Calculated properties

Compound, Symmetry, Functional, Result
La2MgN2, "I4/mmm, #139", optB86b-vdW, density 5.71 g/cm³; energy above competing phases 43 meV/atom; states at Fermi level 0.37 per eV per atom
FeSn4, P4/mmm, r²SCAN, density 7.29 g/cm³; energy above competing phases 136 meV/atom; cohesive energy 3.41 eV/atom; states at Fermi level 0.35 per eV per atom